Compound	Space group	Case	expt.	Method	Remark	Result
magnesium hexafluorostannate	No. 149	-	-	GGA-PBEsol	-	calculated E$_{g}$ (direct) 5.059 eV
zirconium triselenide	No. 11	biaxially strained by +2% in the (001) plane	-	r2SCAN-L	-	median energy of optical transitions 4.099 eV
SrMgNi4Sn2	R-3m	-	-	r²SCAN	-	average volume per atom 18 A^3/atom
Cr$_{2}$Ni$_{3}$Ir$_{3}$	No. 69	-	-	PET-OMat-S (machine-learned potential)	-	average volume per atom 13 A^3/atom
YRhH$_{6}$	No. 166	-	-	GGA-PBEsol	-	min. optical phonon freq. at Γ (imag. as negative) 76.28 cm^-1
KNbO3	Pm-3m	at 16 GPa	KNbO3 (Amm2) at ambient pressure: refractive index = 2.33 (at 633 nm)	HSE06+BSE	-	BSE refractive index at 589 nm 2.529
mercury monoxide	No. 154	+1% axial strain in the [11$\bar{2}$0] direction	-	rev-vdW-DF2	doubtful: the k-points may have missed a band edge, or a crossing of bands	conduction-band effective mass 1.84 mₑ
Ni$_{5}$Mn$_{2}$Sb	No. 139	-	-	HSE	doubtful: the run may have ended in a false, metastable or unconverged electronic or spin state	average volume per atom 13 A^3/atom
NbW$_{2}$Ge$_{2}$Si$_{4}$	No. 42	-1.5% axial strain in the [010] direction	-	r²SCAN	-	cell length a 4.645 angstrom; unit-cell parameter b 7.915 angstrom; lattice parameter c 13.91 angstrom; D$_{calc}$ 9.330 g/cc; average nearest-neighbour interatomic distance 2.614 angstrom; shortest Si nearest-neighbour distance 2.588 angstrom
arsenic monoselenide	No. 14	-	AsSe (amorphous): optical gap = 2.0 eV (approximate)	ωB97X	-	calculated bandgap 6.2 eV
YGaGe	No. 194	-	-	LDA	-	N(E) within ~0.2 eV of E$_{F}$ 0.318 states/eV per atom
CuF3	C2/m	-	-	rev-vdW-DF2	-	net magnetization 0.5 μB/atom